| compound | system | method | remark | switching barrier [meV per 10-atom cell] |
|---|---|---|---|---|
| two-dimensional CuInP2S6 monolayer of the CuInP2S6 type | biaxially strained by +2%, homogeneous polarization reversal with the lattice clamped | r2SCAN | not checked against measurements | 310.70 |
| CuInP2S6-type monolayer of CuInP2Se6 | uniform polarization reversal at fixed lattice | PBEsol in Quantum ESPRESSO on VASP's geometries | not checked against measurements | 56.94 |